- P63/mmc Zr3Al3C5(0001) on P63/m Si3N4(10-10): r2SCAN+rVV10 (remark: this method failed a lab check: work of separation) work of separation W_sep 2.82 J/m2